DFT (PBEsol) predicts that a (11-20) slab of Cs2PtCl3I3 (R3m) (16.1-Å-thick slab) (remark: doubtful: it includes the strain energy of another functional's geometry) has a surface energy of 0.11 J/m².